Computed values

Calculations on MnPd6Al in P4/mmm with PBEsol+DMFT yield a largest long-lived d-shell local moment in the paramagnetic state of 4.080 Bohr magnetons and a largest equal-time local magnetic moment of any d shell of 4.165 Bohr magnetons.
With PBEsol+DMFT, we obtain for C2N3V2W3 in P3m1 a largest long-lived d-shell local moment in the paramagnetic state of 0.057 Bohr magnetons and a largest equal-time local magnetic moment of any d shell of 1.710 Bohr magnetons.